GeNiSi (110) surface (#216), d<sub>slab</sub> = 3.9 Å; PBEsol; density of states within about 0.2 eV of the Fermi level 0.394 states/eV per atom
2H-WTe<sub>2</sub> (#194), 2D sheet, 3 monolayers; B3LYP; electron affinity 3.27 eV
FeCoB (Fmmm); PBEsol; spin polarisation near the Fermi level -19.93 %; largest spin moment on one atom 1.770 μB
chalcopyrite GaAgS<sub>2</sub> (110) surface (#122), d<sub>slab</sub> = 4.1 Å; r2SCAN; electron affinity 3.62 eV
BiNbLi<sub>2</sub>O<sub>6</sub> (#148); PBEsol (remark: without LO-TO splitting); highest zone-center phonon frequency 752 cm⁻¹
HfTiO4 (I-4m2), (100) surface, 7.8 Å film; HSE03; electron affinity 3.41 eV
Ge<sub>8</sub>S<sub>2</sub>Se<sub>3</sub>Te<sub>3</sub> (#6), neutral Ge vacancy (site 5 of 8), 32-atom host supercell, chemical potentials taken from the elemental phases; r²SCAN+rVV10 (remark: doubtful: it includes the strain energy of another functional's geometry); formation energy 1.44 eV
PtTiSi<sub>2</sub> (100) surface (#31), d<sub>slab</sub> = 8.1 Å; WC (remark: doubtful: it includes the strain energy of another functional's geometry); surface energy 1.26 J/m²
Al<sub>2</sub>Mg (11-20) surface (#164), d<sub>slab</sub> = 5.9 Å; vdW-DF-C09 (remark: doubtful); density of states within about 0.2 eV of the Fermi level 0.488 states/eV per atom
NiCo<sub>3</sub>SiGe (#6); r2SCAN (remark: doubtful: it includes the strain energy of another functional's geometry); formation energy -0.21 eV per atom
4H-GaSe, 2D sheet, 2 monolayers; HSE06@PBE; electron affinity 3.66 eV [experiment: GaSe (phase not stated): electron affinity = 3.35 eV]
GeSi<sub>3</sub>O<sub>8</sub> (#81), B replacing Si (site 2 of 2), substituted fraction x = 1/6; PBE; calculated widest gap near the Fermi level 4.269 eV; calculated gap between filled and empty levels 0.296 eV
Al<sub>2</sub>Ti<sub>4</sub>CN (#164), Fe replacing Al, substituted fraction x = 1/8; PBE (remark: doubtful); substitution energy 2.12 eV
GaInSbAs (11-20) surface (#156), d<sub>slab</sub> = 8.7 Å; HSE06; ionization potential 5.27 eV
AlInN<sub>2</sub> (#156), neutral In vacancy, 36-atom host supercell; r2SCAN; mean outward shift of the defect site's first shell of neighbours 0.040 Å; largest shift of a host atom 0.217 Å
Zn<sub>3</sub>CdO<sub>4</sub> (#6); MACE-MPA-0 (machine-learned potential); volume 13.4 Å³ per atom